Mg₂Al₂S₂Se₃ (P3̄m1) (-4.5% [11̄00] uniaxial strain, lateral dimensions fixed) was studied in r2SCAN+D3(BJ), where its wavenumber of the lowest-lying optical phonon at the Brillouin zone centre (negative if imaginary) equals 37.78 cm^-1.

Within PBEsol, spinel magnesium orthogermanate (uniaxially strained by +3.6% along [001]) is found to have a wavenumber of the lowest-lying optical phonon at the Brillouin zone centre (negative if imaginary) of 188.3 cm^-1, an orientation-averaged phonon thermal conductivity at room temperature of 24.28 W m-1 K-1, a κL perpendicular to c at room temperature of 25.57 W m-1 K-1, a lattice thermal conductivity in the c direction at room temperature of 21.69 W m-1 K-1 and a directionally averaged lattice thermal conductivity at room temperature without isotope scattering of 25.08 W m-1 K-1.

Within r2SCAN, ScBiS3 (R3c) is found to have a wavenumber of the lowest-lying optical phonon at the Brillouin zone centre (negative if imaginary) of 49.86 cm^-1.

Rb4AuI3 (Cmmm) was studied in r2SCAN+D4, where its wavenumber of the lowest-lying optical phonon at the Brillouin zone centre (negative if imaginary) equals 22.27 cm^-1, its average high-frequency dielectric constant equals 2.863 and its direction-averaged n(0) equals 1.692.

Within r2SCAN, ordered Cd₀.₅Hg₀.₂₅Zn₀.₂₅Se (Cm) (ε_biax = +1.6% in the (001) plane) is found to have a wavenumber of the lowest-lying optical phonon at the Brillouin zone centre (negative if imaginary) of 25.97 cm^-1.

Within LDA, C40 molybdenum disilicide (+5.4% [11̄00]/[0001] shear strain) is found to have a wavenumber of the lowest-lying optical phonon at the Brillouin zone centre (negative if imaginary) of 198.0 cm^-1.

Within HSE06, ZnCN2 (I-42d) is found to have a wavenumber of the lowest-lying optical phonon at the Brillouin zone centre (negative if imaginary) of 59.46 cm^-1.

BaTiWO6 (P312) was studied in HSE06, where its wavenumber of the lowest-lying optical phonon at the Brillouin zone centre (negative if imaginary) equals -102.3 cm^-1.

Hf2GaSb3 (P-4m2) (at 3 GPa) was studied in PET-MAD-S 1.6 (machine-learned potential), where its wavenumber of the lowest-lying optical phonon at the Brillouin zone centre (negative if imaginary) equals 71.62 cm^-1.

Within r2SCAN, GaNbO4 (I-4) (+1% uniaxial strain along [110]) is found to have a wavenumber of the lowest-lying optical phonon at the Brillouin zone centre (negative if imaginary) of 14.25 cm^-1, an average high-frequency dielectric constant of 2.351 and a direction-averaged n(0) of 1.533.

Cu3Au-type MnPt₃ (ε_biax = +1.6% in the (110) plane) was studied in r2SCAN, where its wavenumber of the lowest-lying optical phonon at the Brillouin zone centre (negative if imaginary) equals 110.7 cm^-1.

Within HSE06, δ-Ni₂Al₃ is found to have a wavenumber of the lowest-lying optical phonon at the Brillouin zone centre (negative if imaginary) of 207.2 cm^-1.

ordered In₀.₅Ga₀.₅As₀.₇₅Sb₀.₂₅ (R3m) was studied in PET-OMAD-S (machine-learned potential), where its wavenumber of the lowest-lying optical phonon at the Brillouin zone centre (negative if imaginary) equals 34.53 cm^-1.

Within PBEsol, Hf₂MoVN₂ (hafnium molybdenum vanadium nitride) (Pm) is found to have a wavenumber of the lowest-lying optical phonon at the Brillouin zone centre (negative if imaginary) of 119.5 cm^-1, an e-ph coupling constant of 0.416 and an electron mean free path (EMFP) at room temperature of 3.961 nm.

Within r2SCAN, Y4PSb3 (Cmmm) (on the lattice of Sc4PSb3) is found to have a wavenumber of the lowest-lying optical phonon at the Brillouin zone centre (negative if imaginary) of 79.28 cm^-1.

Na₂BaSnBr₆ (sodium barium tin bromide) (R3) was studied in r2SCAN, where its wavenumber of the lowest-lying optical phonon at the Brillouin zone centre (negative if imaginary) equals 43.18 cm^-1, its average high-frequency dielectric constant equals 3.343, its direction-averaged n(0) equals 1.829 and its optical birefringence (extraordinary minus ordinary) equals -0.018.

ordered Hg₀.₂Cd₀.₈Se₀.₈Te₀.₂ (Imm2) was studied in Stillinger-Weber (force field), where its wavenumber of the lowest-lying optical phonon at the Brillouin zone centre (negative if imaginary) equals 43.69 cm^-1.

Within HSEsol, BaMnP (barium manganese phosphide) (P4/nmm) (remark: doubtful: it relaxed to a cell whose proportions differ from the given one's by over 8%) is found to have a wavenumber of the lowest-lying optical phonon at the Brillouin zone centre (negative if imaginary) of 61.39 cm^-1.

BaFCl (P4/nmm) was studied in PET-OMat-S (machine-learned potential), where its wavenumber of the lowest-lying optical phonon at the Brillouin zone centre (negative if imaginary) equals 76.87 cm^-1.

SbCrF₆ (R3̄) was studied in PBEsol+U, where its wavenumber of the lowest-lying optical phonon at the Brillouin zone centre (negative if imaginary) equals 123.0 cm^-1.

Within r2SCAN+D3(BJ), AcScSeO₆ (P312) (lattice parameters set to AcScTeO₆ values) is found to have a wavenumber of the lowest-lying optical phonon at the Brillouin zone centre (negative if imaginary) of 94.42 cm^-1, an average high-frequency dielectric constant of 3.808, a direction-averaged n(0) of 1.951 and an optical birefringence (extraordinary minus ordinary) of -0.127.

Within PET-OMAD-S (machine-learned potential), BAl₄AsSb₄ (R3m) is found to have a wavenumber of the lowest-lying optical phonon at the Brillouin zone centre (negative if imaginary) of 37.06 cm^-1.

Within PBEsol, Fr5CuO2Po (P4/mmm) (+1.5% uniaxial strain along [110]) is found to have a wavenumber of the lowest-lying optical phonon at the Brillouin zone centre (negative if imaginary) of 25.02 cm^-1.

fct iron platinum (uniaxially strained by +2% along [100]) was studied in HSE12s, where its wavenumber of the lowest-lying optical phonon at the Brillouin zone centre (negative if imaginary) equals 162.2 cm^-1.

In3Ga4P6As (R3m) (+3% biaxial strain in the (0001) plane, other dimensions held) was studied in r2SCAN, where its wavenumber of the lowest-lying optical phonon at the Brillouin zone centre (negative if imaginary) equals 36.53 cm^-1.

Within EAM (force field), intermetallic NiPt₅Fe₂ (I4/mmm) (ε_biax = -1.2% in the (001) plane) is found to have a wavenumber of the lowest-lying optical phonon at the Brillouin zone centre (negative if imaginary) of 61.27 cm^-1.

Within SevenNet-l3i5+D3(BJ) (machine-learned potential), In₂Ga₄PSb₅ (P3m1) is found to have a wavenumber of the lowest-lying optical phonon at the Brillouin zone centre (negative if imaginary) of 21.70 cm^-1.

EuCuCoP2 (I-4m2) was studied in PBEsol, where its wavenumber of the lowest-lying optical phonon at the Brillouin zone centre (negative if imaginary) equals 130.3 cm^-1.

CaCu₂Se₂ (calcium copper selenide) (P3̄m1) was studied in r2SCAN, where its wavenumber of the lowest-lying optical phonon at the Brillouin zone centre (negative if imaginary) equals 50.27 cm^-1.

Zr2AuGa (Pmmm) was studied in PBEsol, where its wavenumber of the lowest-lying optical phonon at the Brillouin zone centre (negative if imaginary) equals 99.67 cm^-1.

Within rVV10, HgSnSe (mercury tin selenide) (Cmme) (ε_biax = +1% in the (001) plane) is found to have a wavenumber of the lowest-lying optical phonon at the Brillouin zone centre (negative if imaginary) of -54.39 cm^-1.

Within PBEsol, ScTl₂InCl₆ (scandium thallium indium chloride) (R3) is found to have a wavenumber of the lowest-lying optical phonon at the Brillouin zone centre (negative if imaginary) of 32.07 cm^-1, an average high-frequency dielectric constant of 4.096 and a direction-averaged n(0) of 2.024.